Computed values

Compound & Space group & Case & Functional & Remark & Formation energy per atom [eV atom⁻¹] \\
\hline
RhAgNiAl₅ intermetallic & P3m1, trigonal & - & MS-PBEl & - & -0.46 \\
Ag₃SbO₄ & C2/c, monoclinic & - & WC & doubtful: it includes the strain energy of another functional's geometry & -0.48 \\
HfMn2Ga5 & I4/mmm & spins ferromagnetic & BEEF-vdW & doubtful: it includes the strain energy of another functional's geometry & -0.25 \\
CGa₄Cl₆O & R3m, rhombohedral & - & r2SCAN+rVV10 & - & -0.93 \\